We ran HSE06+D3(BJ) on monoclinic SnHfS₂Se₂ in Cm, #8 (-3% uniaxial strain along [001]) and found that its volume is 23 Å³/atom. We ran HSE06 on trigonal PbSWO₆ in P3, #143 and found that its volume is 15 Å³/atom. We ran r²SCAN on monoclinic GaIn₂P₂Sb in Cm, #8 and found that its volume is 27 Å³/atom. We ran PET-OMat-S (machine-learned potential) on tetragonal GaAl₂N₃ (gallium aluminum nitride) in I4̄m2, #119 (+2.4% uniaxial strain along [100]) and found that its volume is 11 Å³/atom.